Relaxed structures from a DFT study of the aqueous cleavage of the Si-Ge bond of SiF3-Ge(GeH3)3 (a cluster model of SiGe) by water; 3 further explicit waters

They can include metastable forms and fragments. Learned potentials proposed many of the starting structures.

The reactants' complex (3 F, 4 Ge, 17 H, 4 O and 1 Si atoms, singlet), relaxed in B3LYP-D4 in a continuum of water:
29
pbc="F F F"
F 1.075 1.646 2.552
Si 0.316 0.654 1.511
F -0.926 0.176 2.417
F 1.364 -0.565 1.449
Ge -0.139 1.898 -0.453
Ge 0.904 0.796 -2.363
Ge -2.563 2.028 -0.697
Ge 0.809 4.12 -0.092
O -1.041 -3.137 2.034
O 1.297 -4.213 1.058
O 1.002 -2.733 -1.244
O -0.884 -1.26 0.042
H 2.193 0.068 -1.934
H -0.064 -0.223 -2.991
H 1.263 1.861 -3.419
H -3.148 0.637 -1.016
H -2.904 2.989 -1.852
H -3.208 2.556 0.6
H 0.169 4.792 1.139
H 2.333 4.03 0.131
H 0.543 4.999 -1.331
H -1.094 -2.415 1.362
H -0.973 -2.683 2.887
H 2.044 -3.944 1.614
H 0.495 -3.852 1.511
H 1.78 -2.177 -1.405
H 1.226 -3.277 -0.448
H -1.636 -1.034 -0.526
H -0.233 -1.738 -0.534

The products' complex (3 F, 4 Ge, 17 H, 4 O and 1 Si atoms, singlet), relaxed in B3LYP-D4 in a continuum of water:
29
pbc="F F F"
F -2.883 0.068 -0.796
Si -2.122 -0.339 -2.262
F -3.595 -0.503 -2.961
F -1.388 -0.779 -3.716
Ge 0.347 0.734 1.523
Ge 2.436 -0.473 1.167
Ge 0.722 2.533 3.125
Ge -1.379 -0.774 2.345
O -1.308 1.125 -2.322
O 1.091 -1.879 -2.087
O 1.413 0.576 -2.433
O -1.385 -1.681 -1.539
H 2.181 -1.909 0.652
H 3.226 -0.591 2.487
H 3.326 0.25 0.132
H -0.565 3.353 3.361
H 1.82 3.499 2.627
H 1.176 1.953 4.481
H -2.734 -0.055 2.512
H -0.965 -1.35 3.716
H -1.586 -1.971 1.388
H 0.478 0.901 -2.407
H -0.107 1.359 0.189
H 1.588 -2.199 -1.31
H 1.849 0.977 -1.663
H -1.481 1.703 -1.563
H 0.085 -1.897 -1.839
H -1.559 -1.779 -0.588
H 1.319 -0.849 -2.219

An intermediate (3 F, 4 Ge, 17 H, 4 O and 1 Si atoms, singlet), relaxed in B3LYP-D4 in a continuum of water:
29
pbc="F F F"
F 3.224 1.291 -0.792
Si 1.96 0.267 -0.539
F 1.064 1.143 -1.742
F 2.905 -0.596 0.611
Ge 0.313 0.727 1.135
Ge -1.887 1.362 0.296
Ge 0.096 -1.178 2.642
Ge 1.101 2.602 2.493
O -0.33 -1.841 -2.587
O 1.911 -1.089 -1.554
O -1.738 -2.577 -0.559
O -1.07 0.509 -3.279
H -1.802 2.606 -0.616
H -2.841 1.701 1.465
H -2.559 0.24 -0.529
H -0.009 -2.51 1.859
H 1.326 -1.301 3.57
H -1.16 -1.072 3.535
H 1.204 3.894 1.651
H 2.501 2.309 3.078
H 0.146 2.887 3.674
H -0.728 -0.95 -2.916
H -0.896 -2.149 -1.791
H 0.584 -1.585 -2.206
H 2.394 -1.853 -1.202
H -2.276 -1.806 -0.306
H -1.149 -2.72 0.203
H -0.373 0.922 -2.724
H -1.911 0.769 -2.869

The products' complex (3 F, 4 Ge, 17 H, 4 O and 1 Si atoms, singlet), relaxed in B3LYP-D4 in a continuum of water:
29
pbc="F F F"
F -2.885 -0.751 0.701
Si -2.288 -1.686 1.839
F -3.304 -2.903 1.959
F -2.407 -0.858 3.193
Ge -0.263 1.176 -0.894
Ge 1.733 1.92 -2.079
Ge -2.253 1.861 -2.123
Ge -0.305 2.156 1.337
O 1.426 -1.231 2.053
O -0.834 -2.222 1.544
O 0.452 -3.265 -0.872
O 2.695 -1.575 -0.338
H 1.887 3.452 -1.977
H 3.006 1.278 -1.478
H 1.677 1.54 -3.574
H -3.546 1.448 -1.387
H -2.269 3.396 -2.288
H -2.281 1.231 -3.532
H -1.549 1.712 2.132
H -0.327 3.696 1.231
H 0.947 1.763 2.155
H 1.391 -0.281 2.254
H 1.939 -1.302 1.208
H 0.07 -1.766 1.775
H 2.812 -0.753 -0.843
H -0.11 -2.998 -0.122
H -0.234 -0.362 -0.791
H 1.243 -2.696 -0.776
H 3.576 -1.98 -0.306

An intermediate (3 F, 4 Ge, 17 H, 4 O and 1 Si atoms, singlet), relaxed in B3LYP-D4 in a continuum of water:
29
pbc="F F F"
F -3.041 -1.343 1.321
Si -2.011 -1.955 2.363
F -2.699 -3.278 2.911
F -1.925 -0.947 3.586
Ge -0.545 0.744 -1.262
Ge 1.6 1.791 -1.935
Ge -2.027 2.294 -2.495
Ge -0.688 1.877 0.937
O 1.565 -1.105 2.133
O -0.598 -2.26 1.712
O 0.116 -2.315 -0.852
O 2.589 -1.687 -0.383
H 1.818 3.294 -1.588
H 2.826 1.072 -1.284
H 1.877 1.692 -3.463
H -3.529 2.105 -2.135
H -1.751 3.811 -2.281
H -1.956 2.085 -4.035
H -1.946 1.477 1.759
H -0.707 3.435 0.917
H 0.507 1.531 1.879
H 1.389 -0.147 2.131
H 2.053 -1.278 1.293
H 0.304 -1.757 1.947
H 2.817 -0.861 -0.849
H -0.239 -2.447 0.075
H -0.241 -1.365 -1.121
H 1.119 -2.163 -0.734
H 3.324 -2.3 -0.547

An intermediate (3 F, 4 Ge, 17 H, 4 O and 1 Si atoms, singlet), relaxed in B3LYP-D4 in a continuum of water:
29
pbc="F F F"
F 3.233 -0.425 -0.2
Si 1.882 -0.564 -1.114
F 2.432 -2.021 -1.767
F 1.895 0.143 -2.591
Ge -0.143 -1.519 -0.281
Ge -0.972 -0.537 1.79
Ge -1.878 -1.232 -1.978
Ge 0.165 -3.918 0.04
O -0.338 3.664 1.503
O 1.496 1.179 -0.469
O -0.747 2.469 -1.025
O 1.757 1.98 1.984
H -1.483 0.901 1.575
H 0.119 -0.506 2.883
H -2.147 -1.387 2.322
H -2.437 0.21 -1.978
H -3.061 -2.186 -1.705
H -1.335 -1.529 -3.392
H 1.386 -4.206 0.942
H -1.077 -4.544 0.711
H 0.391 -4.636 -1.308
H -0.599 3.285 0.635
H -1.106 3.522 2.077
H 0.65 1.632 -0.755
H 1.634 1.405 0.512
H -1.485 1.858 -1.192
H -0.723 3.058 -1.797
H 0.988 2.606 1.95
H 1.504 1.299 2.628
